Computed values

* polar orthorhombic (Pca21) ZrO2 with Al on 6.25% of the cation sites and compensating vacancies on 1.56% of the O sites, clamped to the polar phase's (111) plane at 0% biaxial strain, in its own lowest orientation, one quasi-random Zr30Al2O63 cell: r²SCAN+rVV10 Q_Bader(Al), mean 2.59 e, Q_Bader(Zr), mean 2.69 e, Q_Bader(O), mean -1.36 e
* polar orthorhombic HfO2 whose cation sites are 12.5% Y and 6.25% Ce, with 3.12% of the O sites vacant to compensate, σ = 0, Hf26Y4Ce2O62 SQS (one configuration), monodomain, direction 1 = longest axis, direction 3 = +P defined from the fluorite structure: DFT-PBEsol (remark: not checked against measurements; the polar phase is strongly distorted) piezoelectric charge coefficient (d33) -1.0 pm/V, piezoelectric charge coefficient (d31) 1.1 pm/V, piezoelectric charge coefficient (d32) -1.8 pm/V, piezoelectric charge coefficient (d15) 4.4 pm/V, piezoelectric charge coefficient (d24) 8.5 pm/V, d33,f (clamped film, along c) -1.31 pm/V
* Br_Si in TaSi2(10-12) (Si termination, depth 0.4 Å), relaxed Br position: off-site: rev-vdW-DF2 Br z-coordinate relative to the top atoms of the clean slab (positive towards vacuum) 0.59 Å, displacement Δr of Br from its nominal lattice site 1.63 Å, closest bromine–tantalum contact distance 2.63 Å, net Bader charge of Br -0.55 e, maximum atomic displacement d_max in the host 0.15 Å
* amorphous Ga-Zn oxide (Ga:Zn = 1:1), O atom (bonded to 1 Ga and 2 Zn; 3.28 Å from the defect) at an O vacancy (charge +2; the missing O was bonded to 1 Ga and 3 Zn; nearest metals Ga at 2.5 Å, Zn at 2.6 Å, Zn at 2.7 Å, Zn at 2.8 Å and Ga at 3.6 Å): LAK on r²SCAN geometries (remark: such values missed their lab check; a learned potential made the glass; includes a lasting rearrangement of the glass) NQCC C_Q for ¹⁷O 5.10 MHz
* [RuO4](aq) + H2O ⇌ [RuO4(OH)]⁻(aq) + H⁺(aq): PBE0-D3(BJ)/SMD//B3LYP-D4 with no outer waters and a literature proton hydration energy (remark: the same calculation in ωB97M-V/SMD missed its lab check; the method's mean absolute error on like measurements is 4.1 log units) acidity constant pK_a at 25 °C 24.0
* InGaZnO4 in a low-density amorphous state at 5.53 g/cm³, Ga atom (bonded to 4 O; 2.92 Å from the defect) at an O vacancy (charge 0; the missing O was bonded to 2 In and 1 Ga; nearest metals Ga at 1.8 Å, In at 1.8 Å, In at 2.7 Å, Ga at 2.9 Å and Zn at 3.3 Å): LAK on r²SCAN geometries (remark: such values missed their lab check; a learned potential made the glass) ⁷¹Ga NMR quadrupolar coupling parameter C_Q 13.0 MHz
* monoclinic HfO2(001)/amorphous SiO2 stack, O atom (bonded to 1 Si at 1.59 Å and 1 Hf at 2.01 Å with an angle of 142°; 1.3 Å from the defect's centre; 0.4 Å into the amorphous SiO2 from the interface) at an O vacancy (charge +2; 0.2 Å into the monoclinic HfO2 from the interface) in a stack: r²SCAN ΔSCF on HSE06 geometries (remark: atoms' shifts narrowly missed their lab check; one small model of the interface; includes a wider rearrangement of the stack; atoms move off their sites; the defect has rebonded away from its first site; not converged with the cell's size; includes this model's interface dipole) O 1s BE shift vs. the mean BE inside defect-free m-HfO2 0.90 eV
* the reaction Ti(CH3NCH2)(N(CH3)2)* → Ti(N(CH3)2)* + CH3NCH2* on Si-terminated TiSi(210) (axes b < c < a): harmonic transition-state theory on rev-vdW-DF2 (remark: this method missed its lab check on barriers; the saddle has no imaginary mode on a rigid slab) log10 of the forward rate constant in s⁻¹ at 200 °C -1.3, log10 of the forward rate constant in s⁻¹ at 300 °C 1.2, log10 of the forward rate constant in s⁻¹ at 400 °C 3.0, log10(k_rev/s⁻¹) at 300 °C, per site at unit coverages 10.0